Calculated properties

| Crystal | Symmetry | Theory | Remark | Result | observed |
|---|---|---|---|---|---|
| Au3In2Si | Cmcm | r2SCAN | - | DOS at EF 0.26 per eV per atom | - |
| Sr2Pb2SmCu3O8 | P4/mmm | r2SCAN shifted to the HSE06 gap | - | n(E ⊥ c) at 589 nm 2.74; refractive index along the c axis at 589 nm 2.48 | - |
| La2Pt4Ga3Sn | No. 115 | r2SCAN | - | R(450 nm) 45 %; R(550 nm) 52 %; R(633 nm) 59 %; R(650 nm) 60 % | - |
| PdAuBi | No. 63 | r2SCAN | - | absorptive part of the interband relative permittivity at 0.5 eV 54; absorptive part of the interband relative permittivity at 0.75 eV 48; absorptive part of the interband relative permittivity at 1 eV 46; absorptive part of the interband relative permittivity at 1.25 eV 45; absorptive part of the interband relative permittivity at 1.5 eV 38; absorptive part of the interband relative permittivity at 2 eV 30 | - |
| Fe3Rh3Ir2 | Pmmm | r2SCAN | - | DOS at EF 0.75 per eV per atom | - |
| Sr3Y2UN6 | C2/m | r2SCAN shifted to the HSE06 gap | - | calculated E_onset − Eg 0.08 eV; direct absorption onset at α = 10 μm⁻¹ 2.59 eV; direct optical absorption coefficient α at λ = 589 nm 0.00 per μm; theoretical maximum power conversion efficiency of a 0.5 μm thick solar cell from direct absorption 13.3 % | - |
| Y3SnN2 | No. 194 | r2SCAN | - | bare Drude plasma energy 3.56 eV; minimum principal-axis bare plasma energy ħω_p,min 1.48 eV; energy of the lowest-lying plasmon 7.77 eV; localised surface plasmon Q factor (−ε1/ε2) for 633 nm light 0.26; solar absorptance at zero transmittance 48 %; daylight transmittance of a 10 nm film 43 % | - |
| AgZnTe2 | No. 122 | r2SCAN+rVV10 | - | volume 29.2 Å^3/atom | - |
| CsInNpBr6 | P312 | r2SCAN+U | - | Np 5f electron count per atom (filled states) 3.8; normalized first moment of the occupied Np 5f projected density of states about the VBM -1.81 eV; Br 4p electron count per atom (filled states) 5.3; normalized first moment of the occupied Br 4p projected density of states about the VBM -2.15 eV | - |
| MnSO3·3H2O | P212121 | r2SCAN+U+rVV10 shifted to the HSE06 gap | - | n(0) 1.62; high-frequency dielectric constant 2.63; index of refraction n for 589 nm light 1.64; birefringence Δn at long wavelengths 0.051; 589 nm birefringence 0.055; Abbe no. 57 | MnSO3(H2O)3 (gravegliaite, Pnma): refractive index = 1.636 (single crystal, at 589 nm, greatest principal value) |
| Hf4MnCu | No. 123 | r2SCAN | - | R(450 nm) 50 %; R(550 nm) 51 %; R(633 nm) 55 %; R(650 nm) 55 % | - |
| PuMnBe2H8 | No. 162 | r2SCAN | - | mean atoms-in-molecules (AIM) charge on Pu 1.80 e; mean atoms-in-molecules (AIM) charge on Mn 0.18 e; mean atoms-in-molecules (AIM) charge on Be 1.68 e; mean atoms-in-molecules (AIM) charge on H -0.67 e | - |
| Cs2MgH4 | No. 62 | r2SCAN with spin–orbit coupling | - | valence-band spin splitting Δv 0.00 meV; α (VB spin splitting) 0.00 eV Å; magnitude of the conduction-band spin splitting 0.00 meV; SOC-induced spin-splitting parameter α (conduction band) 0.00 eV Å | - |
| ScZrRuRh | P4mm | r2SCAN | metallic, and in good metals electrons carry most of the heat | electronic part of the thermal conductivity at 300 K derived from the electrical resistivity via the W–F law 62 W/(m·K); ratio of bulk modulus to shear modulus 2.35; longitudinal sound velocity 5.60 km/s; sound velocity vT (shear mode) 2.92 km/s; vm 3.26 km/s; θ_Debye 378 K; minimum phonon thermal conductivity 0.96 W/(m·K) | - |
| Ba2SrReO6 | R-3 | r2SCAN shifted to the HSE06 gap | - | n(0) 2.77; high-frequency dielectric constant 7.69; birefringence Δn at long wavelengths 0.303; 589 nm birefringence 0.329; direct absorption onset at α = 1 μm⁻¹ 1.41 eV; calculated E_onset − Eg 0.11 eV | - |
| YbCuGa3 | No. 12 | r2SCAN | - | Yb 5d electron count per atom (filled states) 1.9; barycentre of the filled part of the Yb 5d band referenced to the Fermi energy -3.50 eV; Yb 4f electron count per atom (filled states) 13.7; barycentre of the filled part of the Yb 4f band referenced to the Fermi energy -0.34 eV; Cu 3d electron count per atom (filled states) 9.7; barycentre of the filled part of the Cu 3d band referenced to the Fermi energy -3.59 eV | - |